Computed values

(0001)-oriented α-Al2O3 with a hydroxylated surface, 15.3 bridge-bonded OH per nm², reaction O-H* + SiHCl3 → O-SiHCl2* + HCl (first ligand exchange), surface cell area 1.37 nm²; ωB97M-V//r²SCAN+rVV10 (remark: not checked against measurements); E_ads before reaction (negative = bound): -0.50 eV; energy of the separated products relative to the separated reactants: -0.34 eV; reaction energy at the most stable site found, from separated reactants to separated products: -0.60 eV
CO adsorbate on a bare m-ZrO2(-111) slab, molecular adsorption, coverage 0.75 nm⁻²; r²SCAN+rVV10 in VASP; E_slab+ads − E_slab − E_ads,free: -0.57 eV
CH3C(CH2)C(CH2)CH2(ads) → CH3C(CH)C(CH2)CH2(ads) + H(ads) on the Ru(10-15) surface; rev-vdW-DF2 (remark: not checked against measurements); ΔE_rxn (species adsorbed separately): -0.15 eV
gas-phase reaction Al2Me6 → 2 AlMe3; a collision-limit estimate on r²SCAN-D4//PBE0-D3(BJ) (remark: not checked against measurements); log10 of an upper bound on the high-pressure rate constant in s⁻¹ at 200 °C: 8.9; log10 of an upper bound on the high-pressure rate constant in s⁻¹ at 300 °C: 10.6; log10 of an upper bound on the high-pressure rate constant in s⁻¹ at 400 °C: 11.7
the aqueous cleavage of the Ge-H bond of Ge(SiH3)(OH)2-H (a cluster model of SiGe) by F⁻, 3 further explicit waters, etchant at 1 mol/L, an alternative to the lowest path found, associative path; ωB97M-V/C-PCM//B3LYP-D4 (remark: this method missed its lab check; ωB97M-V's barriers for Ge and SiGe are far above those from measured etch rates); maximum Gibbs energy rise from the reactants or any minimum to a later transition state at 25 °C: 129.3 kJ/mol
a-InGaZnO (In:Ga:Zn = 2:1:1), O atom (bonded to 3 In and 1 Zn at 2.01 to 2.23 Å), pristine structure from quench run 7; LAK on r²SCAN geometries (remark: such values missed their lab check; a learned potential made the glass); NQCC C_Q for ¹⁷O: -1.68 MHz
P21/c monoclinic HfO2 with 12.5% Gd and 6.25% Ti cation-site substitution and 3.12% compensating O-site vacancies, unstressed, disorder represented by a single Hf26Gd4Ti2O62 quasirandom cell; r²SCAN+rVV10; ECN of O: 3.3; mean bond length around O: 2.120 Å
2nd TS of Ge-O scission in GeO2 wet etching (etchant HF, water solvent, cluster model Ge(OGeH3)(OH)2-OGeH3), 3 further explicit waters, etchant at 1 mol/L, associative path; at this point: H transfer; ωB97M-V/SMD//B3LYP-D4; Ge-O Wiberg bond order (bond to the leaving group): 0.52; intrinsic atomic orbital (IAO) charge on the Ge center: 1.74 e; IAO charge q(O) of the leaving atom: -0.87 e